First-principles data

compound & system & theory & remark & infrared intensity (per cell, field normal to the surface) [km/mol] \\
\hline
alpha-cristobalite SiO$_{2}$ (101) surface carrying 4.9 × 10¹⁴ single silanols/cm² & band of the Si-O stretch of OH bonded to Si (mixed with the motion of the slab's own bonds; the lower in wavenumber of 2 such; 2 modes per cell) at the reacting site before the step O-HfCl3* + O → O-HfOCl2* + Cl (earlier: HfCl4 binds at O-H and loses Cl as HCl), in-plane cell area of 1.6 nm² & r²SCAN+rVV10 & not checked against measurements & 160 \\
otherwise Cl-covered Si(001)-2×1 & band of the Se-H stretch of weakly hydrogen-bonded SeH bonded to Si (one mode per cell) at the reacting site after the step H2Se(g) → SeH* + H* (at the two atoms of one dimer (bare Si and bare Si)), 2.4 nm² cell & GGA-PBEsol & not checked against measurements; the product may have lower forms & 0.0 \\